hydroxylated monoclinic HfO2(-111), with 2.3 terminal OH and 2.3 bridging OH per nm², surface Hf atom (bonded to 6 O, and to Cl of the adsorbate; 1.5 Å below the adsorbate-free surface's top heavy atom) beside reacted HCl (split into Cl (on Hf) and H (on O)), coverage 0.76 per nm² by HSE06 ΔSCF on r²SCAN+rVV10 geometries (remark: its lab check passed, but had no case like this; its calibration, in a metal, may not carry over; other products may be lower; less sure for a transition metal in a compound) -> core-level Hf 4f7/2 binding energy (from the vacuum level of the adsorbate-free surface, calibrated to one measured line) 21.39 eV